Calculated properties

## Ba2ZrTaO6 [Cmmm], Na substituting for Ba, 1 in 6
DFT-PBEsol results
density of states within about 0.4 eV of the Fermi energy: 0.156 states/eV per atom

## ordered AlP0.4As0.6 [No. 119]
DFT-PBEsol results
calculated bandgap: 1.30 eV

## PtSnS4 [No. 74]
PBE0@PBE results
calculated bandgap: 2.26 eV

## Ge6SiC [P3m1], In substituting for Ge (site 3 of 6), 1 in 24
DFT-PBE results
remark: doubtful: it includes the strain energy of another functional's geometry
substitution energy: 0.92 eV